Relaxed structures from a DFT study of Bi at the coincidence interface of Cu(111) with Al-terminated wurtzite AlN(0001)

They can include metastable forms and reference structures, such as a clean host or a free molecule. Learned potentials proposed many of the starting structures, and made any amorphous part.

A periodic cell (Al36BiCu90N36), relaxed in r2SCAN with the first 31 atoms held:
163
Lattice="8.849 2.1896 0 -6.3207 6.5687 0 0 0 24.834" pbc="T T T"
Al -0.415 1.695 21.163
Al 2.532 2.424 21.188
Al 5.483 3.158 21.188
Al -2.521 3.887 21.188
Al 0.422 4.62 21.188
Al 3.372 5.347 21.188
Al -4.635 6.074 21.163
Al -1.684 6.802 21.188
Al 1.267 7.54 21.163
N 2.532 8.752 21.696
N -2.098 2.185 21.773
N 0.848 2.913 21.769
N 1.684 5.836 21.773
N 4.638 6.561 21.769
N -3.369 7.286 21.773
N -0.419 8.024 21.769
N 3.796 3.643 21.854
N -1.261 5.103 21.875
Cu 6.308 2.039 23.657
Cu -1.423 2.164 23.677
Cu 3.806 2.225 23.672
Cu 1.15 2.269 23.657
Cu 2.563 4.343 23.672
Cu 5.019 4.361 23.672
Cu 1.365 6.432 23.677
Cu 3.929 6.621 23.657
Cu -3.725 6.712 23.677
Cu 2.532 8.752 23.653
Cu -0.07 4.348 23.751
Cu -2.51 4.449 23.751
Cu -1.202 6.512 23.751
Cu -0.021 1.454 0.844
Cu -5.042 5.854 0.844
Cu 1.28 8.002 0.844
Cu 5.043 1.446 0.891
Cu 2.5 1.492 0.873
Cu -1.274 3.619 0.923
Cu 3.796 3.643 0.902
Cu 6.307 3.597 0.873
Cu 1.27 3.663 0.89
Cu 0.031 5.833 0.923
Cu 2.581 5.84 0.872
Cu 5.076 5.821 0.89
Cu -2.54 5.857 0.922
Cu 1.259 0.726 2.923
Cu -2.532 2.9 2.949
Cu 0.003 2.907 2.941
Cu 7.586 2.901 2.922
Cu -3.794 5.102 2.941
Cu -1.262 5.101 2.949
Cu 1.28 5.101 2.949
Cu -2.533 7.302 2.95
Cu 0.005 7.293 2.942
Cu 2.539 7.294 2.922
Cu 2.528 2.915 2.955
Cu 5.057 2.907 2.955
Cu 3.8 5.101 2.954
Cu -1.271 2.16 4.975
Cu 1.259 2.185 4.997
Cu 3.791 2.184 5.012
Cu 6.32 2.172 4.998
Cu -2.531 4.366 4.988
Cu 0.005 4.366 4.987
Cu 2.535 4.368 5.011
Cu 5.054 4.365 5.011
Cu -3.803 6.575 4.976
Cu -1.262 6.564 4.99
Cu 1.285 6.56 4.976
Cu 3.8 6.562 4.997
Cu 2.529 8.748 4.978
Cu -0.001 1.44 7.038
Cu -1.263 3.587 6.994
Cu -5.064 5.833 7.039
Cu -2.572 5.852 6.995
Cu 0.045 5.852 6.996
Cu 1.273 8.02 7.038
Cu 2.519 1.463 7.06
Cu 5.048 1.452 7.066
Cu 1.273 3.643 7.065
Cu 3.794 3.637 7.077
Cu 6.312 3.622 7.059
Cu 2.548 5.827 7.06
Cu 5.057 5.818 7.066
Cu 1.276 0.705 9.102
Cu 0.075 2.818 9.128
Cu 2.541 2.925 9.145
Cu 5.037 2.911 9.146
Cu 7.596 2.924 9.103
Cu -3.907 5.082 9.129
Cu 3.804 5.081 9.146
Cu 2.51 7.288 9.102
Cu 0.041 7.398 9.131
Cu -2.58 2.809 9.161
Cu 1.379 5.1 9.163
Cu -2.584 7.385 9.162
Bi -1.263 5.098 9.293
Cu 2.531 8.75 11.12
Cu 1.293 2.149 11.214
Cu -1.223 2.184 11.236
Cu 6.342 2.222 11.216
Cu -3.804 6.529 11.235
Cu 1.248 6.59 11.235
Cu 3.755 6.557 11.212
Cu 3.799 2.192 11.299
Cu 2.541 4.364 11.296
Cu 5.051 4.369 11.297
Cu -2.591 4.309 11.538
Cu 0.09 4.346 11.538
Cu -1.278 6.652 11.534
Al 0.835 2.912 13.628
Al 3.795 3.642 13.588
Al -4.207 4.382 13.628
Al 6.725 4.383 13.612
Al 1.687 5.81 13.613
Al -3.349 7.303 13.612
Al -0.414 8.013 13.628
Al 2.53 8.752 13.619
Al -1.262 5.103 13.679
N -0.433 1.694 14.26
N 2.529 2.429 14.26
N 5.479 3.154 14.26
N -2.532 3.886 14.298
N 0.427 4.61 14.299
N 3.376 5.345 14.258
N -4.628 6.088 14.259
N -1.68 6.811 14.299
N 1.275 7.524 14.26
Al -0.424 1.696 16.165
Al 2.532 2.426 16.161
Al 5.48 3.158 16.161
Al -2.53 3.886 16.188
Al 0.426 4.612 16.188
Al 3.373 5.344 16.16
Al -4.63 6.08 16.165
Al -1.681 6.809 16.188
Al 1.269 7.531 16.165
N 0.848 2.907 16.78
N 3.795 3.643 16.773
N 6.741 4.372 16.782
N -1.261 5.102 16.788
N 1.691 5.829 16.782
N 4.632 6.563 16.78
N -3.367 7.295 16.782
N -0.415 8.027 16.78
N 2.531 8.752 16.768
Al 0.849 2.912 18.678
Al 3.795 3.643 18.667
Al 6.744 4.374 18.678
Al -1.261 5.103 18.678
Al 1.688 5.831 18.678
Al 4.635 6.561 18.677
Al -3.366 7.293 18.678
Al -0.419 8.026 18.678
Al 2.531 8.752 18.669
N -0.419 1.7 19.265
N 2.538 2.43 19.29
N 5.475 3.161 19.29
N -2.524 3.891 19.291
N 0.42 4.615 19.291
N 3.373 5.338 19.29
N -4.629 6.075 19.265
N -1.68 6.802 19.291
N 1.264 7.533 19.265

A periodic cell (Al36BiCu90N36), relaxed in r2SCAN with the first 31 atoms held:
163
Lattice="8.849 2.1896 0 -6.3207 6.5687 0 0 0 24.834" pbc="T T T"
Al -0.415 1.695 21.163
Al 2.532 2.424 21.188
Al 5.483 3.158 21.188
Al -2.521 3.887 21.188
Al 0.422 4.62 21.188
Al 3.372 5.347 21.188
Al -4.635 6.074 21.163
Al -1.684 6.802 21.188
Al 1.267 7.54 21.163
N 2.532 8.752 21.696
N -2.098 2.185 21.773
N 0.848 2.913 21.769
N 1.684 5.836 21.773
N 4.638 6.561 21.769
N -3.369 7.286 21.773
N -0.419 8.024 21.769
N 3.796 3.643 21.854
N -1.261 5.103 21.875
Cu 6.308 2.039 23.657
Cu -1.423 2.164 23.677
Cu 3.806 2.225 23.672
Cu 1.15 2.269 23.657
Cu 2.563 4.343 23.672
Cu 5.019 4.361 23.672
Cu 1.365 6.432 23.677
Cu 3.929 6.621 23.657
Cu -3.725 6.712 23.677
Cu 2.532 8.752 23.653
Cu -0.07 4.348 23.751
Cu -2.51 4.449 23.751
Cu -1.202 6.512 23.751
Cu -0.034 1.46 0.846
Cu -5.057 5.855 0.843
Cu 1.263 8.007 0.842
Cu 2.485 1.491 0.868
Cu 5.025 1.451 0.887
Cu -1.287 3.626 0.934
Cu 3.777 3.645 0.891
Cu 6.292 3.604 0.873
Cu 1.252 3.665 0.892
Cu 0.011 5.838 0.927
Cu 2.562 5.843 0.868
Cu 5.061 5.821 0.89
Cu -2.553 5.857 0.926
Cu 1.238 0.72 2.92
Cu 2.498 2.906 2.941
Cu 5.021 2.919 2.938
Cu 7.559 2.917 2.92
Cu -3.819 5.096 2.942
Cu 1.24 5.103 2.947
Cu 3.763 5.1 2.936
Cu -2.555 7.3 2.949
Cu -0.03 7.303 2.939
Cu 2.502 7.294 2.913
Cu -2.56 2.906 2.964
Cu -0.024 2.909 2.962
Cu -1.289 5.104 2.975
Cu -1.313 2.186 5.012
Cu 1.224 2.163 4.998
Cu 3.755 2.18 4.998
Cu 6.258 2.206 4.966
Cu 8.806 2.186 4.954
Cu 2.477 4.339 4.97
Cu -2.567 4.374 5.03
Cu -0.041 4.367 5.03
Cu 4.997 4.383 5.002
Cu -3.807 6.562 4.974
Cu -1.295 6.564 5.023
Cu 1.213 6.557 4.97
Cu 3.75 6.556 4.966
Cu 2.466 5.748 6.949
Cu 1.146 8.054 6.945
Cu -0.064 1.451 7.047
Cu -5.056 5.859 6.954
Cu 2.492 1.449 7.054
Cu 4.994 1.454 7.071
Cu -1.324 3.641 7.106
Cu 1.204 3.607 7.07
Cu 3.733 3.625 7.051
Cu 6.235 3.662 7.056
Cu -2.56 5.833 7.104
Cu -0.058 5.816 7.096
Cu 4.999 5.835 7.075
Cu 1.246 0.809 9.112
Cu -0.084 2.895 9.145
Cu 2.478 2.911 9.132
Cu 4.975 2.9 9.134
Cu 7.442 3.008 9.107
Bi 2.437 7.26 9.127
Cu -2.611 2.926 9.165
Cu 1.13 4.97 9.181
Cu 3.774 4.989 9.15
Cu -3.754 5.092 9.182
Cu -1.328 5.085 9.227
Cu -2.619 7.296 9.173
Cu -0.208 7.277 9.178
Cu -0.096 0.11 11.241
Cu -1.34 2.222 11.215
Cu 1.194 2.212 11.197
Cu 6.234 2.22 11.218
Cu 3.707 2.198 11.275
Cu -0.092 4.372 11.344
Cu 2.434 4.377 11.315
Cu 4.984 4.381 11.287
Cu -3.9 6.566 11.252
Cu -2.622 4.371 11.363
Cu 3.713 6.544 11.37
Cu -1.399 6.58 11.357
Cu 1.073 6.57 11.374
Al -2.094 2.178 13.614
Al 0.861 2.911 13.61
Al 3.824 3.634 13.592
Al -1.233 5.094 13.618
Al 1.734 5.805 13.64
Al -3.324 7.301 13.615
Al -0.373 7.992 13.615
Al -4.177 4.375 13.652
Al -6.283 6.552 13.668
N -0.403 1.696 14.268
N 2.554 2.426 14.259
N 5.508 3.134 14.253
N -2.495 3.881 14.275
N 0.449 4.605 14.276
N 3.415 5.33 14.285
N -4.588 6.083 14.283
N -1.649 6.797 14.269
N 1.305 7.514 14.286
Al -0.402 1.696 16.169
Al 2.552 2.423 16.16
Al 5.5 3.148 16.157
Al -2.506 3.882 16.172
Al 0.443 4.607 16.171
Al 3.397 5.335 16.177
Al -4.606 6.076 16.181
Al -1.66 6.801 16.168
Al 1.288 7.524 16.181
N -2.092 2.178 16.777
N 0.868 2.907 16.78
N 3.817 3.633 16.777
N -4.192 4.367 16.783
N -1.242 5.098 16.78
N 1.709 5.819 16.784
N -6.298 6.559 16.774
N -3.342 7.294 16.781
N -0.401 8.018 16.78
Al -2.096 2.183 18.675
Al 0.859 2.911 18.677
Al 3.807 3.638 18.669
Al -4.2 4.368 18.679
Al -1.251 5.1 18.672
Al 1.697 5.825 18.679
Al -6.307 6.561 18.673
Al -3.353 7.291 18.677
Al -0.411 8.021 18.677
N -0.41 1.699 19.264
N 2.547 2.427 19.291
N 5.486 3.158 19.29
N -2.512 3.888 19.291
N 0.428 4.613 19.291
N 3.384 5.335 19.289
N -4.618 6.073 19.264
N -1.67 6.798 19.292
N 1.274 7.53 19.264

A slab (Al36BiCu91N36, net moment 1 μB), relaxed in r2SCAN with the first 31 atoms held:
164
Lattice="8.849 2.1896 0 -6.3207 6.5687 0 0 0 35.53" pbc="T T F"
Al -0.415 1.694 14.159
Al 2.531 2.423 14.184
Al 5.483 3.157 14.184
Al -2.521 3.886 14.184
Al 0.422 4.619 14.184
Al 3.371 5.346 14.184
Al -4.636 6.073 14.159
Al -1.685 6.801 14.184
Al 1.267 7.539 14.159
N 2.531 8.751 14.692
N -2.099 2.185 14.769
N 0.847 2.913 14.765
N 3.795 3.642 14.85
N 1.684 5.836 14.769
N 4.637 6.56 14.765
N -3.369 7.286 14.769
N -0.42 8.023 14.765
N -1.261 5.102 14.871
Cu 2.531 8.751 16.649
Cu 6.308 2.038 16.653
Cu -1.423 2.163 16.673
Cu 3.805 2.225 16.668
Cu 1.149 2.268 16.653
Cu -0.071 4.347 16.747
Cu 2.562 4.343 16.668
Cu -2.511 4.448 16.747
Cu 5.018 4.36 16.668
Cu 1.365 6.431 16.673
Cu -1.203 6.511 16.747
Cu 3.928 6.621 16.653
Cu -3.726 6.712 16.673
Bi 2.95 7.084 4.207
Al 0.875 2.938 6.506
Al 3.738 3.66 6.545
Al -1.234 5.08 6.479
Al 1.773 5.88 6.495
Al 4.523 6.579 6.5
Al 2.566 8.657 6.485
Al -2.093 2.197 6.906
Al -3.404 7.283 6.919
Al -0.394 7.998 6.946
N -0.384 1.665 7.147
N -2.567 3.921 7.148
N 5.455 3.154 7.194
N 0.455 4.647 7.167
N -1.689 6.777 7.215
N 2.525 2.432 7.274
N 3.388 5.312 7.299
N -4.638 6.062 7.323
N 1.282 7.533 7.31
Al -0.378 1.679 9.12
Al -2.55 3.923 9.112
Al 0.441 4.625 9.09
Al 2.524 2.448 9.186
Al 5.448 3.166 9.182
Al 3.371 5.34 9.159
Al -4.649 6.055 9.205
Al -1.684 6.776 9.195
Al 1.297 7.522 9.196
N -2.097 2.194 9.658
N 0.836 2.925 9.739
N -1.252 5.084 9.731
N -3.366 7.294 9.745
N -0.426 8.023 9.719
N 0.001 0.002 9.78
N 3.791 3.643 9.782
N 1.688 5.818 9.775
N 4.64 6.549 9.779
Al -2.099 2.192 11.64
Al 0.842 2.92 11.662
Al 3.792 3.645 11.68
Al -1.255 5.092 11.655
Al 1.685 5.822 11.677
Al -6.319 6.567 11.685
Al 4.639 6.553 11.683
Al -3.367 7.291 11.676
Al -0.421 8.022 11.67
N -0.425 1.708 12.232
N 5.485 3.164 12.245
N -4.627 6.073 12.242
N 1.26 7.531 12.236
N 2.532 2.427 12.261
N -2.517 3.885 12.257
N 0.416 4.614 12.271
N 3.371 5.338 12.276
N -1.678 6.796 12.251
Cu -0.022 1.45 18.685
Cu 5.038 1.442 18.731
Cu 2.498 1.488 18.713
Cu 3.794 3.64 18.737
Cu 6.306 3.592 18.712
Cu 1.268 3.661 18.731
Cu -5.043 5.849 18.685
Cu 2.579 5.838 18.713
Cu 5.075 5.816 18.73
Cu 1.277 7.998 18.685
Cu -1.274 3.616 18.765
Cu 0.027 5.831 18.766
Cu -2.541 5.851 18.766
Cu 1.259 0.714 20.782
Cu -2.532 2.891 20.805
Cu 0.003 2.899 20.799
Cu 2.525 2.907 20.802
Cu 5.052 2.901 20.802
Cu 7.585 2.898 20.781
Cu -3.798 5.09 20.798
Cu -1.265 5.092 20.81
Cu 1.274 5.096 20.806
Cu 3.795 5.093 20.802
Cu -2.538 7.29 20.806
Cu -0.001 7.288 20.798
Cu 2.53 7.286 20.781
Cu 2.521 8.737 22.849
Cu -1.269 2.165 22.857
Cu 1.259 2.166 22.858
Cu 3.785 2.169 22.867
Cu 6.314 2.17 22.858
Cu -2.536 4.356 22.863
Cu -0.004 4.356 22.863
Cu 2.524 4.357 22.867
Cu 5.049 4.356 22.867
Cu -3.802 6.547 22.857
Cu -1.272 6.548 22.863
Cu 1.259 6.549 22.857
Cu 3.783 6.548 22.858
Cu -0.011 1.438 24.921
Cu 2.517 1.438 24.926
Cu 5.047 1.439 24.926
Cu -1.275 3.628 24.924
Cu 1.253 3.627 24.926
Cu 3.782 3.628 24.932
Cu 6.31 3.629 24.926
Cu -5.069 5.819 24.921
Cu -2.541 5.818 24.924
Cu -0.01 5.818 24.923
Cu 2.517 5.818 24.926
Cu 5.044 5.819 24.927
Cu 1.254 8.008 24.921
Cu 1.249 0.702 26.982
Cu -2.543 2.892 26.982
Cu -0.015 2.891 26.981
Cu 2.513 2.891 26.984
Cu 5.043 2.891 26.984
Cu 7.571 2.891 26.982
Cu -3.809 5.082 26.982
Cu -1.28 5.082 26.98
Cu 1.248 5.081 26.982
Cu 3.777 5.081 26.984
Cu -2.543 7.271 26.982
Cu -0.014 7.271 26.981
Cu 2.513 7.271 26.981
Cu -1.279 2.16 29.023
Cu 1.249 2.159 29.025
Cu 3.778 2.159 29.025
Cu 6.306 2.16 29.024
Cu -2.544 4.35 29.022
Cu -0.016 4.349 29.022
Cu 2.512 4.349 29.025
Cu 5.042 4.35 29.025
Cu -3.808 6.539 29.024
Cu -1.279 6.539 29.023
Cu 1.248 6.539 29.023
Cu 3.777 6.539 29.025
Cu 2.513 8.728 29.024

A slab (Al36BiCu91N36, net moment 1 μB), relaxed in r2SCAN with the first 31 atoms held:
164
Lattice="8.849 2.1896 0 -6.3207 6.5687 0 0 0 35.53" pbc="T T F"
Al -0.415 1.694 14.159
Al 2.531 2.423 14.184
Al 5.483 3.157 14.184
Al -2.521 3.886 14.184
Al 0.422 4.619 14.184
Al 3.371 5.346 14.184
Al -4.636 6.073 14.159
Al -1.685 6.801 14.184
Al 1.267 7.539 14.159
N 2.531 8.751 14.692
N -2.099 2.185 14.769
N 0.847 2.913 14.765
N 3.795 3.642 14.85
N 1.684 5.836 14.769
N 4.637 6.56 14.765
N -3.369 7.286 14.769
N -0.42 8.023 14.765
N -1.261 5.102 14.871
Cu 2.531 8.751 16.649
Cu 6.308 2.038 16.653
Cu -1.423 2.163 16.673
Cu 3.805 2.225 16.668
Cu 1.149 2.268 16.653
Cu -0.071 4.347 16.747
Cu 2.562 4.343 16.668
Cu -2.511 4.448 16.747
Cu 5.018 4.36 16.668
Cu 1.365 6.431 16.673
Cu -1.203 6.511 16.747
Cu 3.928 6.621 16.653
Cu -3.726 6.712 16.673
Bi -2.521 3.889 4.228
Al 5.893 1.49 6.519
Al 8.826 2.184 6.522
Al 3.84 3.62 6.48
Al -4.084 4.339 6.532
Al -1.368 5.028 6.523
Al -2.148 2.298 6.551
Al -3.347 7.261 6.795
Al 0.812 2.9 6.862
Al 1.699 5.854 6.937
N -0.463 1.684 7.213
N 2.532 2.425 7.204
N 5.499 3.179 7.213
N 0.393 4.63 7.183
N 3.408 5.337 7.162
N -4.65 6.048 7.182
N -1.645 6.787 7.202
N 1.248 7.562 7.24
N -2.52 3.897 7.456
Al 5.491 3.167 9.118
Al 3.419 5.338 9.126
Al -4.646 6.05 9.133
Al -1.659 6.794 9.136
Al -0.456 1.681 9.153
Al 2.548 2.431 9.165
Al 0.385 4.622 9.168
Al 1.253 7.569 9.169
Al -2.527 3.886 9.259
N 0.839 2.911 9.699
N 3.803 3.643 9.738
N 1.698 5.827 9.675
N -6.313 6.566 9.746
N -3.365 7.28 9.704
N 5.889 1.464 9.751
N 6.739 4.354 9.803
N -1.253 5.121 9.803
N 4.616 6.564 9.793
Al 1.692 5.828 11.646
Al 5.894 1.459 11.667
Al 0.846 2.911 11.658
Al 3.801 3.643 11.657
Al 6.742 4.365 11.692
Al -1.258 5.111 11.691
Al -6.314 6.564 11.666
Al 4.628 6.561 11.69
Al -3.364 7.285 11.653
N -0.412 1.701 12.242
N 2.536 2.425 12.24
N -4.627 6.08 12.243
N 1.264 7.528 12.223
N 5.47 3.157 12.276
N -2.524 3.891 12.271
N 0.43 4.614 12.255
N 3.365 5.334 12.262
N -1.684 6.808 12.271
Cu 5.039 1.442 18.731
Cu -0.021 1.45 18.686
Cu 2.498 1.488 18.714
Cu 3.794 3.64 18.737
Cu 6.306 3.592 18.712
Cu 1.269 3.661 18.731
Cu -5.043 5.849 18.686
Cu 2.579 5.838 18.713
Cu 5.076 5.816 18.73
Cu 1.278 7.998 18.686
Cu -1.274 3.616 18.765
Cu 0.027 5.831 18.766
Cu -2.541 5.851 18.766
Cu 1.259 0.714 20.782
Cu -2.532 2.892 20.805
Cu 0.004 2.9 20.799
Cu 2.526 2.907 20.803
Cu 5.053 2.901 20.802
Cu 7.585 2.899 20.781
Cu -3.798 5.09 20.799
Cu -1.264 5.093 20.81
Cu 1.275 5.097 20.806
Cu 3.795 5.093 20.802
Cu -2.538 7.291 20.806
Cu -0.001 7.288 20.798
Cu 2.531 7.286 20.781
Cu 2.522 8.738 22.849
Cu -1.268 2.166 22.857
Cu 1.26 2.167 22.858
Cu 3.786 2.17 22.867
Cu 6.315 2.171 22.858
Cu -2.535 4.356 22.863
Cu -0.003 4.357 22.863
Cu 2.525 4.358 22.867
Cu 5.05 4.357 22.867
Cu -3.801 6.548 22.857
Cu -1.271 6.549 22.863
Cu 3.784 6.548 22.858
Cu 1.26 6.55 22.857
Cu -0.01 1.439 24.921
Cu 2.518 1.439 24.926
Cu 5.048 1.44 24.926
Cu -1.274 3.629 24.924
Cu 1.255 3.628 24.926
Cu 3.783 3.63 24.932
Cu 6.312 3.63 24.926
Cu -5.068 5.82 24.921
Cu -2.539 5.819 24.924
Cu -0.009 5.819 24.924
Cu 2.518 5.819 24.926
Cu 5.046 5.82 24.927
Cu 1.255 8.009 24.921
Cu 1.25 0.703 26.982
Cu -2.542 2.893 26.982
Cu -0.013 2.892 26.981
Cu 2.514 2.892 26.984
Cu 5.044 2.893 26.984
Cu 7.572 2.893 26.982
Cu -3.808 5.083 26.982
Cu -1.278 5.083 26.98
Cu 1.25 5.082 26.982
Cu 3.778 5.082 26.985
Cu -2.542 7.272 26.982
Cu -0.013 7.272 26.981
Cu 2.514 7.272 26.982
Cu -1.277 2.161 29.023
Cu 1.251 2.16 29.025
Cu 3.78 2.161 29.025
Cu 6.308 2.162 29.024
Cu -2.542 4.351 29.023
Cu -0.014 4.35 29.023
Cu 2.514 4.351 29.025
Cu 5.043 4.351 29.025
Cu -3.806 6.54 29.024
Cu -1.277 6.54 29.023
Cu 1.25 6.54 29.024
Cu 3.778 6.541 29.025
Cu 2.515 8.73 29.024

A slab (Al36BiCu91N36, net moment 1 μB), relaxed in r2SCAN with the first 31 atoms held:
164
Lattice="8.849 2.1896 0 -6.3207 6.5687 0 0 0 35.53" pbc="T T F"
Al -0.415 1.694 14.159
Al 2.531 2.423 14.184
Al 5.483 3.157 14.184
Al -2.521 3.886 14.184
Al 0.422 4.619 14.184
Al 3.371 5.346 14.184
Al -4.636 6.073 14.159
Al -1.685 6.801 14.184
Al 1.267 7.539 14.159
N 2.531 8.751 14.692
N -2.099 2.185 14.769
N 0.847 2.913 14.765
N 3.795 3.642 14.85
N 1.684 5.836 14.769
N 4.637 6.56 14.765
N -3.369 7.286 14.769
N -0.42 8.023 14.765
N -1.261 5.102 14.871
Cu 2.531 8.751 16.649
Cu 6.308 2.038 16.653
Cu -1.423 2.163 16.673
Cu 3.805 2.225 16.668
Cu 1.149 2.268 16.653
Cu -0.071 4.347 16.747
Cu 2.562 4.343 16.668
Cu -2.511 4.448 16.747
Cu 5.018 4.36 16.668
Cu 1.365 6.431 16.673
Cu -1.203 6.511 16.747
Cu 3.928 6.621 16.653
Cu -3.726 6.712 16.673
Bi -0.008 6.344 4.206
Al 0.886 2.957 6.547
Al 3.758 3.653 6.504
Al -1.167 5.17 6.497
Al 1.591 5.834 6.496
Al 4.624 6.531 6.481
Al -0.404 7.922 6.477
Al 6.731 4.381 6.903
Al -3.335 7.299 6.923
Al 2.519 8.72 6.971
N 5.467 3.112 7.143
N -2.504 3.936 7.149
N -0.394 1.709 7.202
N 3.332 5.359 7.168
N -4.613 6.051 7.222
N 2.534 2.434 7.272
N 0.427 4.581 7.301
N -1.67 6.798 7.318
N 1.251 7.525 7.311
Al 5.455 3.122 9.112
Al -2.523 3.929 9.113
Al 3.355 5.347 9.09
Al -0.395 1.724 9.192
Al 2.528 2.45 9.185
Al 0.429 4.612 9.16
Al -4.615 6.048 9.205
Al -1.657 6.797 9.196
Al 1.243 7.508 9.198
N 3.802 3.657 9.735
N 6.729 4.378 9.661
N 4.639 6.537 9.736
N -6.314 6.564 9.712
N -3.365 7.295 9.744
N 5.896 1.463 9.784
N 0.853 2.918 9.787
N -1.258 5.094 9.776
N 1.695 5.819 9.776
Al 6.734 4.378 11.642
Al 5.897 1.459 11.688
Al 0.85 2.918 11.69
Al 3.798 3.65 11.653
Al -1.26 5.097 11.675
Al 1.69 5.823 11.678
Al 4.637 6.546 11.664
Al -3.363 7.292 11.676
Al 2.53 8.75 11.667
N -0.43 1.699 12.22
N -4.629 6.069 12.223
N 1.266 7.533 12.236
N 2.544 2.429 12.261
N 5.477 3.169 12.257
N -2.524 3.883 12.258
N 0.418 4.617 12.278
N 3.375 5.337 12.269
N -1.682 6.798 12.268
Cu 5.04 1.443 18.731
Cu -0.021 1.451 18.685
Cu 2.499 1.49 18.713
Cu 3.795 3.642 18.737
Cu 6.307 3.594 18.712
Cu 1.27 3.663 18.73
Cu 2.58 5.839 18.713
Cu 5.077 5.817 18.73
Cu -5.042 5.851 18.685
Cu 1.279 7.999 18.685
Cu -1.273 3.618 18.765
Cu 0.028 5.832 18.766
Cu -2.54 5.852 18.766
Cu 1.261 0.716 20.782
Cu -2.53 2.894 20.805
Cu 0.005 2.902 20.799
Cu 2.527 2.909 20.802
Cu 5.055 2.903 20.802
Cu 7.587 2.901 20.781
Cu -3.796 5.093 20.799
Cu -1.263 5.095 20.81
Cu 1.276 5.099 20.805
Cu 3.797 5.096 20.802
Cu -2.536 7.293 20.806
Cu 0.001 7.29 20.798
Cu 2.532 7.288 20.781
Cu 2.525 8.741 22.849
Cu -1.266 2.169 22.857
Cu 1.262 2.17 22.858
Cu 3.788 2.173 22.867
Cu 6.318 2.174 22.858
Cu -2.533 4.359 22.863
Cu -0.001 4.36 22.863
Cu 2.527 4.361 22.867
Cu 5.052 4.36 22.867
Cu -3.799 6.551 22.857
Cu -1.268 6.552 22.863
Cu 1.262 6.553 22.857
Cu 3.787 6.551 22.858
Cu -0.007 1.443 24.921
Cu 2.521 1.443 24.926
Cu 5.051 1.444 24.926
Cu -1.271 3.632 24.924
Cu 1.258 3.632 24.926
Cu 3.786 3.633 24.932
Cu 6.315 3.634 24.926
Cu -5.065 5.823 24.921
Cu -2.536 5.823 24.924
Cu -0.006 5.823 24.923
Cu 2.521 5.823 24.926
Cu 5.048 5.824 24.927
Cu 1.258 8.013 24.921
Cu 1.253 0.707 26.982
Cu -2.539 2.898 26.982
Cu -0.01 2.897 26.981
Cu 2.518 2.897 26.984
Cu 5.048 2.897 26.984
Cu 7.576 2.897 26.981
Cu -3.804 5.088 26.981
Cu -1.275 5.087 26.98
Cu 1.253 5.087 26.982
Cu 3.781 5.087 26.984
Cu -2.539 7.277 26.982
Cu -0.01 7.277 26.981
Cu 2.517 7.276 26.981
Cu -1.274 2.166 29.023
Cu 1.254 2.165 29.025
Cu 3.783 2.166 29.025
Cu 6.312 2.166 29.024
Cu -2.539 4.356 29.022
Cu -0.011 4.355 29.022
Cu 2.518 4.356 29.025
Cu 5.047 4.356 29.024
Cu -3.802 6.545 29.024
Cu -1.274 6.545 29.023
Cu 1.254 6.545 29.023
Cu 3.782 6.546 29.025
Cu 2.519 8.735 29.024
